Calculated properties

Mg2GeO4 in Fddd, (001) surface, 8.1 Å film / r2SCAN+D3(BJ)-ATM / theoretical band gap 3.56 eV; vs experiment: Mg2GeO4 (spinel, Fd-3m): optical gap 5.1 eV (film, spectroscopic ellipsometry)
monoclinic GeSiC$_3$ in Cm, neutral silicon antisite on the germanium site (4-fold site), 30-atom simulation cell, with respect to the elemental phases / vdW-DF3-opt2 (remark: doubtful: it includes the strain energy of another functional's geometry) / formation energy -0.91 eV